First-principles data

We ran GGA-PBEsol on ScInO3 (P2/m, #10) (fixed GaInO3 cell) and found that its avg. NN distance rNN is 1.949 Å and its ⟨d⟩ from the Sc site to its 4 NNs is 1.967 Å.